Simulation summary

Crystal; Symmetry; System; Method; Result
ZrIrNi; P2_1/m; -; r²SCAN+rVV10; near-Fermi-level density of states (DOS, window half-width ≈ 0.4 eV) 0.718 states/eV per atom
Ca6Pd5Ag; Cmmm; neutral Pd monovacancy (V_Pd) (site 3 of 3), 36-atom cell; DFT (PBEsol); near-Fermi-level density of states (DOS, window half-width ≈ 0.4 eV) 0.367 states/eV per atom
Ta8Ir; I4/mmm; neutral Ta monovacancy (V_Ta) (8-fold site), 27-atom cell; HSE06 hybrid DFT; near-Fermi-level density of states (DOS, window half-width ≈ 0.4 eV) 0.732 states/eV per atom
ZrS; P4/nmm; -; HSE06 hybrid DFT; near-Fermi-level density of states (DOS, window half-width ≈ 0.4 eV) 0.464 states/eV per atom
rutile IrO2; -; substitutional C on the O site (C_O), 3.12% C; rMS-RPBEl; near-Fermi-level density of states (DOS, window half-width ≈ 0.4 eV) 0.462 states/eV per atom
ordered W0.75Mo0.25GeSi; P4mm; -; HISS; near-Fermi-level density of states (DOS, window half-width ≈ 0.4 eV) 0.091 states/eV per atom
Y2AgZn3Ga4; P-4m2; -; HSE06 hybrid DFT; near-Fermi-level density of states (DOS, window half-width ≈ 0.4 eV) 0.303 states/eV per atom
Au12CuIn3; P4/mmm; neutral Au monovacancy (V_Au) (site 2 of 5), 32-atom cell; r2SCAN meta-GGA; near-Fermi-level density of states (DOS, window half-width ≈ 0.4 eV) 0.317 states/eV per atom
Ni4Al; C2/m; -; r2SCAN meta-GGA; near-Fermi-level density of states (DOS, window half-width ≈ 0.4 eV) 1.266 states/eV per atom
Mo2CrRuN4; P-3m1; substitutional Cl on the N site (Cl_N) (next to 3 Mo and 3 Ru), 1 in 16; DFT (PBEsol); "near-Fermi-level density of states (DOS, window half-width ≈ 0.4 eV) 0.629 states/eV per atom; spin polarization ratio near the Fermi energy -0.39 %; total spin moment m_s of the cell 0.364 μ_B; largest local magnetic moment (spin contribution) 1.309 μ_B"
CoAuCu4Sn6; C2/m; -; HSE12; near-Fermi-level density of states (DOS, window half-width ≈ 0.4 eV) 0.273 states/eV per atom
MgIrNiGa; F-43m; Ca substituting for Mg, 25% Ca; BLYP; near-Fermi-level density of states (DOS, window half-width ≈ 0.4 eV) 0.410 states/eV per atom